BaCu2GeS4 in P3121 was studied in r2SCAN, where its heat of formation equals -0.97 eV atom⁻¹.
Within HSE06 with spin-orbit coupling where it matters, averaged at 300 K, over all directions, trigonal Mg2CaAs2 in P-3m1 is found to have a HSE06 mean hole effective mass mh* of 0.41 m0.
Within r2SCAN, tetragonal Ru2USi2 in I4/mmm is found to have a heat of formation of -0.83 eV atom⁻¹.
Within r2SCAN, orthorhombic MnTiAs in Pnma is found to have a calculated density of 6.74 g/cm³, a cohesive energy (E_coh) of 4.35 eV atom⁻¹ and a density of states at the Fermi level of 0.258 per eV per atom.
tetragonal Mg6Th4Na2CsP6N4F in I4/mmm was studied in r²SCAN+rVV10, where its area-averaged γ of the equilibrium crystal shape (ECS) equals 0.54 J/m2, its area fraction of the dominant facet family in the Wulff shape equals 64 %, its equilibrium morphology flatness equals 4.4, its elongation of the Wulff shape equals 1, its sphericity of the equilibrium crystal shape equals 0.66 and its E_f of a 5 nm nanoparticle equals -1.303 eV atom⁻¹.
Within r2SCAN, trigonal PtPdCo in P3m1 is found to have a modulus of rigidity (G) of 86 GPa and an E of 228 GPa.
A dilute O solute in Sc2CuC in P4/nmm was studied in r2SCAN, where its solution energy of O on the C site equals -7.43 eV, its ΔH_sol(O on C site) at saturation equals -0.58 eV and its volume change per O atom substituting for C equals -4.0 Å3.
Within r2SCAN, orthorhombic GaNa3As2 in Ibam is found to have a calculated density of 3.27 g/cm³, an E_hull (compound itself excluded from the hull) of 0 meV atom⁻¹ and a cohesive energy (E_coh) of 2.54 eV atom⁻¹.